| Formula | Symmetry | Method | Remark | Highest-frequency Γ mode without LO–TO splitting [cm^-1] |
|---|---|---|---|---|
| CuY2PSe2 | I-4m2 | SevenNet-0 (machine-learned potential) | without LO-TO splitting | 272 |
| Sr2LaTaO6 | R-3 | DFT (PBEsol) | without LO-TO splitting | 767 |
| Ta2Mo3 | C2/m | MACE-MPA-0 (machine-learned potential) | without LO-TO splitting | 219 |
| Nb3Ir2 | P4/mmm | PET-OMAD-S (machine-learned potential) | without LO-TO splitting | 222 |
| YSn3N4 | P6_3/mmc | DFT (PBEsol) | without LO-TO splitting | 590 |
| Ta8Re | I4/mmm | SevenNet-l3i5 (machine-learned potential) | without LO-TO splitting | 156 |
| NiTi2Te4 | C2/m | DFT (PBEsol) | without LO-TO splitting | 266 |
| SbRuO3 | Pm-3m | MACE-MPA-0 (machine-learned potential) | without LO-TO splitting | 582 |
| Mg2AlVO6 | R3 | SevenNet-l3i5 (machine-learned potential) | without LO-TO splitting | 693 |
| Ti8AsP3Sb4 | I4/mmm | MACE-MPA-0 (machine-learned potential) | without LO-TO splitting | 332 |
| Hf5Sb4 | I4/m | MACE-MPA-0 (machine-learned potential) | without LO-TO splitting | 125 |
| CsRbPtCl4Br2 | I-4m2 | HSEsol | without LO-TO splitting | 345 |
| Mg3Cu2Zn2P4 | P-3m1 | PET-MAD-S 1.6 (machine-learned potential) | without LO-TO splitting | 331 |
| YPdGa | P-62m | PET-MAD-S 1.6 (machine-learned potential) | without LO-TO splitting | 190 |
| Y8AsP3Sb4 | I4/mmm | PET-OMat-S (machine-learned potential) | without LO-TO splitting | 227 |
| Sc2MoS | R-3m | HSE06 hybrid DFT | without LO-TO splitting | 330 |